Calculated properties

[ωB97M-V/SMD//B3LYP-D4 with no outer waters] [WO(HO2)(H2O2)(O2)(OH)] (solvent: water), roughly pentagonal bipyramidal, singlet, ligand bound by 3 O and 2 OH, protonated at O and coordinated O ×2; ligand, in any protonation state: peroxide: lowest Wiberg bond order from W to the ligand's O = 0.62, highest Wiberg bond order from W to the ligand's O = 0.75, lowest Wiberg bond order from W to the ligand's OH = 0.12, highest Wiberg bond order from W to the ligand's OH = 0.33, Wiberg bond index between tungsten and the oxo oxygen = 1.82, W–OH Wiberg bond index = 0.80